Calculated properties

r2SCAN run on IGZO (InGaZnO4) (P2/m, #10), vacancy–Si defect pair (V(Ga)–Si(Ga)), Ga and Zn ordered in rows, charge -2, atom: Si with 4 O at 1.60 to 1.68 Å, part of the defect finished: Bader charge of Si (ground state) = 3.20 e
HSE06 run on N_O in amorphous Ga-Zn oxide (Ga:Zn = 1:5), at an O site originally bonded to Ga at 1.80 Å, Ga at 1.82 Å, Zn at 1.96 Å (remark: a learned potential made the glass; not checked against measurements, and a related check on crystals missed; a single hole may be bound too weakly; one site in one model) finished: transition level below conduction band (0/-1) = 0.68 eV, transition level above valence band (0/-1) = 1.90 eV
transition-state theory on rev-vdW-DF2//r²SCAN+rVV10 run on amorphous SiO2 with 4.1 OH per nm², reaction CHO2* + H2 → HCOOH + H* at a full inhibitor layer of HCOOH (bound by HCOOH + OH* → CHO2* + H2O; 4.1 per nm²), 1.45 nm² cell, gas at 10 Pa (remark: r2SCAN+rVV10 missed its lab check on layers' densities and losses; one patch of a glass that a learned potential made; the slab has a lower form) finished: Arrhenius activation energy of the reaction from the adsorbed state (250 °C) = 1.15 eV, log10 of the rate constant of the reaction from the adsorbed state in s⁻¹ (250 °C) = -1.6, log10 of the reverse rate constant in s⁻¹ (250 °C) = 5.8, Arrhenius activation energy of desorption of the gaseous product (250 °C) = 0.33 eV, log10 of the rate constant of desorption of the gaseous product in s⁻¹ (250 °C) = 12.5, log10 of the reaction probability per collision (250 °C) = -14.4
B2GP-PLYP-D3(BJ)//ωB97X-D3(BJ) run on gaseous Mo(OMe)3, name: trimethoxomolybdenum (remark: not checked against measurements; a ground state's spin is unsure) finished: adiabatic ionization energy = 6.19 eV
r2SCAN run on molybdenum at the (10-13)[1-210] symmetric tilt grain boundary in hcp ruthenium, most stable site, one solute atom per 0.67 nm² finished: shortest Mo-Ru distance from the solute = 2.72 Å, Bader charge of the Mo solute = 0.84 e, Voronoi volume of the Mo solute = 14.8 Å³
HSE06 run on m-hafnia, vacancy–Ti defect pair (V(O)–Ti(Hf)), charge +1, spin 1/2, on the O site with 3 Hf at a mean 2.08 Å, about C1 symmetry, nucleus: Ti with 6 O at 1.96 to 2.28 Å, part of the defect and with the most spin (remark: transition-metal guests' couplings missed their lab check; much of the isotropic part may be the PAW potential's error; the orbital term is left out, and may be large) finished: principal ⁴⁷Ti hyperfine value (smallest in size) = 8.46 MHz, principal ⁴⁷Ti hyperfine value (middle in size) = 10.5 MHz, principal ⁴⁷Ti hyperfine value (largest in size) = 58.9 MHz, core-polarization part of the isotropic ⁴⁷Ti hyperfine coupling = 55.7 MHz
HSE06 ΔSCF on r²SCAN+rVV10 geometries run on (2×1)-reconstructed Si(100) surface with each dimer atom capped by one Cl, surface Si atom (bonded to Cl and 2 Si, and to O of the adsorbate; 1.9 Å below the adsorbate-free surface's top heavy atom; one of 2 alike) beside reacted H2O2 (split into H2O (with no bond to the surface) and O (on Si)), coverage 0.85 per nm² (remark: other products may be lower) finished: core-level Si 2p3/2 binding energy (from the vacuum level of the adsorbate-free surface, calibrated to one measured line) = 106.71 eV, core-level Si 2p3/2 binding-energy shift (relative to the substrate's own line) = 1.64 eV
r2SCAN run on titanium nitride (TiN) (Fm-3m, #225), F bound to the Ti vacancy, F next to 3 Ti and 4 N (remark: not checked against measurements) finished: binding energy of interstitial F to the vacancy (positive if they attract, without zero-point energy) = 1.94 eV, binding energy of interstitial F to the vacancy (positive if they attract, with zero-point energy) = 1.96 eV